Calculated properties

HSE06, without spin-orbit coupling run on quartz (SiO2) (space group P3_221) finished: computed bandgap of the photodiode absorber = 7.78 eV
HSE06, with r²SCAN's spin-orbit correction run on Hg2ZnS3 (space group Cc), wavelength: 355, thickness: 2000, diameter: 50, bias: 3, gap: HSE06, bands: semilocal finished: computed bandgap of the photodiode absorber = 1.18 eV